DFT results

We ran HSE06@PBE on H₂HgSnO₄ (Pmc2₁) (biaxially strained by +2% in the (001) plane) and found that its computed VBM–CBM gap is 1.68 eV. When ScGe<sub>2</sub>BiSe<sub>5</sub> (P3m1, #156) (+2% isotropic strain within the (0001) plane) is calculated with LDA (remark: doubtful), the DOS within ~0.2 eV of E<sub>F</sub> is 0.186 states/eV per atom. When Ti<sub>3</sub>Mo<sub>3</sub>Co<sub>7</sub> (R3m, #160) is calculated with r2SCAN, the cell volume per atom is 12.5 Å^3/atom. When SnSSe (Imm2, #44) (same cell size and shape as MoSSe) is calculated with PBE+D3(BJ), the DOS within ~0.4 eV of E<sub>F</sub> is 0.511 states/eV per atom. When NaLi<sub>3</sub>C<sub>2</sub>O<sub>6</sub> (C2/m, #12) (at p = 8 GPa) is calculated with PBE, the cell volume per atom is 8.8 Å^3/atom. When NiGaAs (F-43m, #216) is calculated with LDA, the DOS within ~0.2 eV of E<sub>F</sub> is 0.319 states/eV per atom, the mean Fermi speed is 7.166 10⁵ m/s, the G<sub>VRH</sub> is 36.54 GPa, the Young's modulus (Voigt–Reuss–Hill average) is 100.4 GPa, the elastic modulus C<sub>11</sub> is 173.2 GPa and the elastic modulus C<sub>12</sub> is 112.8 GPa. We ran PBE on VTi2MoSi8 (P4/mmm) and found that its DOS within ~0.4 eV of E<sub>F</sub> is 0.424 states/eV per atom. We ran PW91 on ScInN<sub>2</sub> (P4/mmm, #123) (-1% axial strain in the [110] direction) and found that its computed min. direct gap is 0.703 eV. When t-zirconium dioxide is calculated with PBE (remark: doubtful: it includes the strain energy of another functional's geometry), the E<sub>f</sub> is -3.41 eV per atom. In experiments on ZrO2 (phase not stated), the formation enthalpy is -1080 kJ/mol (298 K). When α-cesium fluorosulfite (-2% isotropic strain within the (001) plane) is calculated with WC, the directionally averaged hole effective mass (harmonic mean) is 9.335 m_0. When a sheet of tantalum diselenide (TaSe<sub>2</sub>) (+2% equibiaxial in-plane strain) is calculated with PBE, the lowest zone-centre optic mode frequency (negative when imaginary) is 125.6 cm⁻¹. We ran PET-MAD-S 1.6 (machine-learned potential) on CsRbI8 (Pc) (+1% biaxial strain in the (001) plane) and found that its cell volume per atom is 47.7 Å^3/atom. When Mn<sub>4</sub>Se<sub>3</sub>Te (Pmm2, #25) (-3.6% axial strain in the [100] direction) is calculated with r2SCAN, the largest local magnetic moment (spin contribution) is 4.270 Bohr magnetons. When HfTiVN<sub>3</sub> (I4mm, #107) (-0.5% isotropic strain within the (001) plane) is calculated with PBEsol, the out-of-plane strain normal to (001) is 0.249 %. When lutetium pyrogermanate (Lu<sub>2</sub>Ge<sub>2</sub>O<sub>7</sub>) (Fd-3m, #227) (same cell size and shape as Lu<sub>2</sub>Zr<sub>2</sub>O<sub>7</sub>) is calculated with PBEsol, the compression modulus is 96 GPa. We ran SevenNet-0 (machine-learned potential) on Al<sub>4</sub>Sb<sub>3</sub>P (Amm2, #38) (Imm2 configuration) and found that its energy per atom referenced to the P-43m atomic arrangement is 3.464 meV atom⁻¹. When Lu<sub>2</sub>InGaO<sub>6</sub> (P-6m2, #187) is calculated with PBE (remark: doubtful), the density is 8.080 g cm⁻³. When RuCoIr2Si8 (P2/m) (-3% uniaxial strain along [010]) is calculated with PBE, the a is 7.099 Å, the b-axis lattice constant is 3.768 Å, the c-axis lattice parameter is 7.125 Å, the density is 7.223 g cm⁻³, the average nearest-neighbor distance is 2.368 Å and the smallest first-neighbour distance of ruthenium is 2.414 Å. We ran LDA on Nb<sub>4</sub>GeC<sub>3</sub> (P-43m, #215) and found that its DOS within ~0.2 eV of E<sub>F</sub> is 0.473 states/eV per atom, its elastic modulus C<sub>11</sub> is 231.7 GPa, its elastic modulus C<sub>12</sub> is 147.3 GPa and its elastic modulus C<sub>44</sub> is -12.66 GPa. When Na<sub>4</sub>HgP<sub>2</sub> (R-3m, #166) is calculated with PBEsol (remark: doubtful), the ε<sub>s</sub> is 9.8. When CaTiO3 (Pm-3m) (on the lattice of SrTiO3) is calculated with PBE, the computed min. direct gap is 2.376 eV. As measured, unstrained CaTiO3 (orthorhombic perovskite, Pnma) has a smallest direct gap of 3.5 eV (Gamma-Gamma, approximate). When Zn<sub>2</sub>SSe (F-43m, #216) is calculated with MACE-MPA-0 (machine-learned potential), the energy per atom referenced to the R3m atomic arrangement is 0.154 meV atom⁻¹. We ran PBE on Co<sub>2</sub>Ag<sub>2</sub>Al<sub>3</sub> (Cm, #8) (-1% axial strain in the [001] direction) and found that its cell volume per atom is 14.7 Å^3/atom. When BaAlSiH (P3m1, #156) is calculated with PBEsol (remark: without LO-TO splitting), the highest phonon wavenumber at q = 0 (without LO–TO splitting) is 1234 cm⁻¹. We ran MACE-MPA-0 (machine-learned potential) on NbAlB<sub>4</sub> (Pmmm, #47) (remark: without LO-TO splitting) and found that its highest phonon wavenumber at q = 0 (without LO–TO splitting) is 802 cm⁻¹. When Li<sub>2</sub>ZnOSe (P4/mmm, #123) (+1.2% axial strain in the [100] direction) is calculated with PBE, the strain energy is 0.501 meV atom⁻¹ and the uniaxial stress (tension positive) is 1.149 GPa. We ran PBE on NbMnFe<sub>4</sub> (P-6m2, #187) and found that its a is 4.755 Å, its c-axis lattice parameter is 7.786 Å, its density is 8.086 g cm⁻³, its average nearest-neighbor distance is 2.490 Å, its smallest first-neighbour distance of manganese is 2.784 Å and its d<sub>max</sub> from Mn to its first coordination shell is 2.901 Å. When a sheet of WZrTiS<sub>6</sub> is calculated with PBE, the DOS within ~0.2 eV of E<sub>F</sub> is 0.596 states/eV per atom. We ran LDA on BFN (Ba<sub>2</sub>FeNbO<sub>6</sub>) (P4/mmm, #123) (at p = 7.5 GPa) and found that its net magnetic moment μ is 0.37 μB per atom. We ran PET-OMat-S (machine-learned potential) on Ta<sub>5</sub>WC<sub>2</sub>N<sub>4</sub> (Cm, #8) and found that its compression modulus is 302 GPa. We ran PBE on PdIn<sub>4</sub> (Ccce, #68) and found that its cell volume per atom is 24.7 Å^3/atom. When Zr<sub>5</sub>VC<sub>4</sub> (P-3m1, #164) is calculated with PET-OMat-S (machine-learned potential), the lowest zone-centre optic mode frequency (negative when imaginary) is -34.01 cm⁻¹.